Simulation summary

Within r2SCANh, tetragonal ZnTiMoO6 (P-42_1m) is found to have an enthalpy of formation of -2.37 eV per atom. A15 Mo3Ge was studied in r2SCAN meta-GGA, where its enthalpy of formation equals -0.16 eV per atom. Experimentally, it has a formation enthalpy of -21 kJ/mol, or -0.0544 eV/atom. trigonal TiMo2C3 (P-3m1) was studied in r2SCAN meta-GGA, where its enthalpy of formation equals -0.29 eV per atom. cubic LiNi2Si (Fm-3m) was studied in r2SCAN meta-GGA, where its enthalpy of formation equals -0.48 eV per atom.